Simulation summary

Formula	Symmetry	Functional	NN Ga–Br separation [Å]	NN Cu–Br separation [Å]	NN Tl–Br separation [Å]
TlCuGa$_2$Br$_8$	P$\bar{3}$, no. 147	r2SCAN+rVV10	2.33	2.64	3.71